HSE06 run on PbGe2Br6 (R-3m), neutral Li interstitial, 36-atom cell, from the pure elements (remark: doubtful: it includes the strain energy of another functional's geometry) finished: E_form = -0.32 eV
r2SCAN run on YTiNO2 (I212121, No. 24), neutral native O interstitial, pure-element reservoirs, 40-atom supercell finished: E_form = 1.20 eV
PBEsol run on CoPt2Ni2 (R3m, No. 160), neutral Co vacancy defect, pure-element reservoirs, 35-atom supercell finished: E_form = 1.52 eV
PET-MAD-S 1.6 (machine-learned potential) run on In4TeS3 (Pm, No. 6), neutral Te vacancy defect, pure-element reservoirs, 32-atom supercell finished: E_form = 1.66 eV
PBEsol run on La2Ni2GeSi (P4mm, No. 99), neutral Ni antisite on the Ge site, pure-element reservoirs, 24-atom supercell finished: E_form = 1.78 eV
r2SCAN+rVV10 run on Y5Rh2Pd (Fmmm, No. 69), neutral Pd antisite on the Rh site, pure-element reservoirs, 32-atom supercell finished: E_form = 0.10 eV
r2SCAN+rVV10 run on Fe2CoNi3 (Cmmm), neutral Co vacancy, 36-atom cell, from the pure elements finished: E_form = 1.95 eV
rVV10 run on MnNiSTe (R3m, No. 160), neutral Mn antisite on the Te site, pure-element reservoirs, 28-atom supercell finished: E_form = 1.72 eV